NiMn$_2$O$_4$ (P1) was studied in r2SCAN+U, where its m$_e$* (8° from [110]) equals 1.1 m0, its m$_e$* (5° from [1−10]) equals 1.4 m0 and its m$_e$* at 8° from the ab-plane normal equals 5.5 m0.